Calculated properties

At the DFT-r2SCAN level, NiCu2Zn (C2/m) shows an average net Bader charge per Ni atom of -0.17 e, an average net Bader charge per Cu atom of -0.02 e and an average net Bader charge per Zn atom of 0.22 e. According to DFT-r2SCAN, Ag2ZnIn (P4/mmm) has an average net Bader charge per Ag atom of -0.28 e, an average net Bader charge per Zn atom of 0.33 e and an average net Bader charge per In atom of 0.24 e. At the DFT-r2SCAN level, Ca2Cu6As5 (#139) shows an average net Bader charge per Ca atom of 1.44 e, an average net Bader charge per Cu atom of 0.17 e and an average net Bader charge per As atom of -0.78 e. According to DFT-r2SCAN, Nb2RhCu (#123) has an average net Bader charge per Nb atom of 0.83 e, an average net Bader charge per Rh atom of -1.13 e and an average net Bader charge per Cu atom of -0.53 e. At the DFT-r2SCAN level, HfTiAg2Ge4 (#99) shows an average net Bader charge per Hf atom of 1.55 e, an average net Bader charge per Ti atom of 1.33 e, an average net Bader charge per Ag atom of -0.20 e and an average net Bader charge per Ge atom of -0.62 e. At the r²SCAN+U level, Cu2RhF6 (Pnnm) shows an average net Bader charge per Cu atom of 1.18 e, an average net Bader charge per Rh atom of 1.64 e and an average net Bader charge per F atom of -0.67 e. According to DFT-r2SCAN, SrRh4Sn6 (#121) has an average net Bader charge per Sr atom of 1.37 e, an average net Bader charge per Rh atom of -0.87 e and an average net Bader charge per Sn atom of 0.35 e. At the r²SCAN+rVV10 level, BiInS3 (#62) shows an average net Bader charge per Bi atom of 1.35 e, an average net Bader charge per In atom of 1.44 e and an average net Bader charge per S atom of -0.93 e. According to DFT-r2SCAN, CaIrPtAl2 (#129) has an average net Bader charge per Ca atom of 1.45 e, an average net Bader charge per Ir atom of -2.19 e, an average net Bader charge per Pt atom of -3.12 e and an average net Bader charge per Al atom of 1.93 e. At the DFT-r2SCAN level, Cs2CuH4F10 (#14) shows an average net Bader charge per Cs atom of 0.96 e, an average net Bader charge per Cu atom of 1.84 e, an average net Bader charge per H atom of 0.75 e and an average net Bader charge per F atom of -0.67 e. According to DFT-r2SCAN, Mg3InGa3 (#12) has an average net Bader charge per Mg atom of 1.49 e, an average net Bader charge per In atom of -0.77 e and an average net Bader charge per Ga atom of -1.23 e. At the DFT-r2SCAN level, Y6Ru5In (#65) shows an average net Bader charge per Y atom of 1.51 e, an average net Bader charge per Ru atom of -1.63 e and an average net Bader charge per In atom of -0.93 e. According to r²SCAN+U, ZnCoCm2O6 (#148) has an average net Bader charge per Zn atom of 1.40 e, an average net Bader charge per Co atom of 1.66 e, a Bader partial charge averaged over Cm sites of 2.13 e and an average net Bader charge per O atom of -1.22 e. According to DFT-r2SCAN, Sc3Au4Ge2Si2 (#71) has an average net Bader charge per Sc atom of 1.60 e, an average net Bader charge per Au atom of -0.96 e, an average net Bader charge per Ge atom of -0.81 e and an average net Bader charge per Si atom of 0.32 e. At the r²SCAN+rVV10 level, C16H26N2S2 (#2) shows an average net Bader charge per C atom of 0.09 e, an average net Bader charge per H atom of 0.01 e, an average net Bader charge per N atom of -1.13 e and an average net Bader charge per S atom of 0.20 e. According to DFT-r2SCAN, Y5RhIn2 (#55) has an average net Bader charge per Y atom of 1.43 e, an average net Bader charge per Rh atom of -2.76 e and an average net Bader charge per In atom of -2.20 e.